Simulation summary

With r2SCAN meta-GGA, we obtain for LuZr3In2 (space group P-3m1) (on the lattice of HfZr3In2) a density of states N(E) averaged over approximately E_F ± 0.2 eV of 0.834 states/eV per atom. With r2SCAN meta-GGA, we obtain for tetragonal AuNiP (space group P4/nmm, #129) a density of states N(E) averaged over approximately E_F ± 0.2 eV of 0.704 states/eV per atom, a direction-averaged ω_p of 5.663 eV, an in-plane Drude plasma frequency of 5.907 eV, an intraband plasma frequency ω_p (E ∥ c) of 5.140 eV, an orientationally averaged ρλ figure of merit of 8.501 10⁻¹⁶ Ω m² and a ρ_0λ within the basal plane of 8.240 10⁻¹⁶ Ω m². Calculations on trigonal Hf2TaSe4Te2 (space group P3m1, #156) with HSE06+D3(BJ) yield a density of states N(E) averaged over approximately E_F ± 0.2 eV of 0.297 states/eV per atom, a polycrystalline shear modulus in the Voigt-Reuss-Hill approximation of 32.56 GPa, a VRH-averaged elastic modulus E of 77.99 GPa, an elastic stiffness c11 of 113.6 GPa, an elastic stiffness c12 of 20.26 GPa and an elastic stiffness c13 of 16.20 GPa. With TPSS, we obtain for tetragonal Pt5Ag (space group P4/mmm, #123) a density of states N(E) averaged over approximately E_F ± 0.2 eV of 1.414 states/eV per atom. Calculations on Ba3Li2Zn (space group P4/mmm) with optB86b-vdW yield a density of states N(E) averaged over approximately E_F ± 0.2 eV of 1.165 states/eV per atom. Calculations on BaLaTe2 (space group R-3m) (+2% biaxial strain in the (0001) plane) with DFT-LDA yield a density of states N(E) averaged over approximately E_F ± 0.2 eV of 0.492 states/eV per atom, an average electron speed at the Fermi level of 5.408 10⁵ m/s, a strain energy E_s of 4.833 meV/atom and a ⟨σ_∥⟩ (tension positive) of 1.081 GPa. Calculations on hexagonal ScCu2Sn3 (space group P6/mmm, #191) (using the ScCu2Al3 cell parameters) with r²SCAN+SOC yield a density of states N(E) averaged over approximately E_F ± 0.2 eV of 0.423 states/eV per atom. Calculations on tetragonal Zn4Cu (space group I4/mmm, #139) (using the Pt4Cu cell parameters) with HSE06 hybrid DFT yield a density of states N(E) averaged over approximately E_F ± 0.2 eV of 0.262 states/eV per atom. Calculations on rhombohedral Mo3Co3Al2 (space group R32, #155) (pressurized to 4 GPa) with rev-vdW-DF2 yield a density of states N(E) averaged over approximately E_F ± 0.2 eV of 0.876 states/eV per atom. Calculations on tetragonal TiPtPdZn (space group I-4m2, #119) (using the ScPtPdZn cell parameters) with optB88-vdW yield a density of states N(E) averaged over approximately E_F ± 0.2 eV of 0.678 states/eV per atom and an average electron speed at the Fermi level of 2.170 10⁵ m/s. Calculations on CrS (space group P63/mmc) with DFT (PBEsol) (remark: not the ground state) yield a density of states N(E) averaged over approximately E_F ± 0.2 eV of 0.751 states/eV per atom, a spin polarisation of the electronic states near the Fermi level of 1.37 % and a maximum local spin moment of 2.187 μ_B. In experiments on CrS (C2/c), the ordered moment is 3.4 μB (for Cr, 77 K). With DFT (PBEsol), we obtain for rhombohedral MgSn4Se5 (space group R-3m, #166) ((0001)-plane biaxial strain: -0.5%) a density of states N(E) averaged over approximately E_F ± 0.2 eV of 0.046 states/eV per atom, a strain energy E_s of 0.340 meV/atom and a ⟨σ_∥⟩ (tension positive) of -0.377 GPa. Calculations on MnP-type nickel monogermanide (-1% uniaxial deformation along [001]) with HSEsol yield a density of states N(E) averaged over approximately E_F ± 0.2 eV of 0.184 states/eV per atom, a strain energy E_s of 0.559 meV/atom and a stress along the uniaxial loading direction (positive for tension) of -1.458 GPa. With r2SCAN meta-GGA, we obtain for trigonal CdIr2Sn2 (space group P-3m1, #164) (+3% (0001) biaxial strain, out-of-plane dimension fixed) a density of states N(E) averaged over approximately E_F ± 0.2 eV of 0.462 states/eV per atom and a ⟨σ_∥⟩ (tension positive) of 7.771 GPa. With HSE06 hybrid DFT, we obtain for orthorhombic Ta3TiC4 (space group Pmmm, #47) a density of states N(E) averaged over approximately E_F ± 0.2 eV of 0.271 states/eV per atom. With TM, we obtain for rhombohedral Lu2RuNi3 (space group R-3m, #166) (-3.6% (10-10) biaxial strain, out-of-plane dimension fixed) a density of states N(E) averaged over approximately E_F ± 0.2 eV of 0.859 states/eV per atom.